[r2SCAN+rVV10] cubic AlCl₆LiRb₂ [Fm3̄m, #225]: ⟨q_Bader⟩(Rb) = 0.87 e, ⟨q_Bader⟩(Li) = 0.92 e, ⟨q_Bader⟩(Al) = 2.48 e, ⟨q_Bader⟩(Cl) = -0.86 e
[r2SCAN meta-GGA] rhombohedral La₂Mg₃Zn [R3̄m, #166]: interband ε2 at 3 eV = 7.4, interband ε2 at 5 eV = 4.8
[r2SCAN meta-GGA] tetragonal Ga₂Pd₄Y [P4₂/mnm, #136]: Vzz(Y) = 3.48 ×10²¹ V/m², (Vxx − Vyy)/Vzz at the Y site = 0.04, Vzz(Pd) = -4.31 ×10²¹ V/m², (Vxx − Vyy)/Vzz at the Pd site = 0.14, abs(CQ) for Pd = 68.9 MHz, highest nuclear quadrupole resonance frequency of palladium = 20.6 MHz
[r2SCAN + SOC] orthorhombic MgO₃RbSc [Cmcm, #63]: spin splitting ΔEVB = 0.00 meV, valence-band spin-splitting coefficient α = 0.00 eV Å, spin splitting of the conduction band = 0.00 meV, coefficient α of the linear-in-k spin splitting in the conduction band = 0.00 eV Å
[r2SCAN meta-GGA] rhombohedral Cd₄S₅Zn [R3m, #160]: B/G = 3.34, longitudinal wave speed cL = 4.35 km s⁻¹, vt = 2.01 km s⁻¹, average acoustic velocity = 2.27 km s⁻¹, Debye temperature θD = 233 K, minimum phonon thermal conductivity = 0.56 W/(m·K)
[r2SCAN meta-GGA] orthorhombic In₃Rh₅ [Cmmm, #65]: Rh 4d PDOS at EF (states/eV/Rh atom) = 0.90, In 5s PDOS at EF (states/eV/In atom) = 0.046, In 5p PDOS at EF (states/eV/In atom) = 0.14
[r2SCAN meta-GGA] Sc2Rh5GeSi2 [P4/mbm]: ⟨q_Bader⟩(Sc) = 1.68 e, ⟨q_Bader⟩(Rh) = -0.96 e, ⟨q_Bader⟩(Ge) = 0.14 e, ⟨q_Bader⟩(Si) = 0.65 e
[r2SCAN meta-GGA] cubic IrNb₆Ru [Pm3̄, #200]: interband ε2 at 3 eV = 22, interband ε2 at 5 eV = 15